{"formula": "Cs₂AuBr (cesium gold bromide)", "sg": "Fm3̄m, No. 225", "xc": "HSEsol", "conduction-band effective mass [m0]": 0.37}
{"formula": "RbLaSnBr₆ (rubidium lanthanum tin bromide)", "sg": "P312, No. 149", "case": "(112̄0) plane strained biaxially by +2%", "xc": "DFT (PBEsol)", "lowest zone-center optical phonon frequency (negative if imaginary) [cm-1]": 16.22, "ε∞ (isotropic average)": 3.377, "static refractive index n(0) averaged over directions": 1.838}